Simulation summary

| Compound | Symmetry | System | Method | Computed band gap [eV] |
|---|---|---|---|---|
| Hf3ZrO8 | P-42m | +2.4% biaxial strain in the (001) plane, other dimensions held | r2SCAN meta-GGA | 4.55 |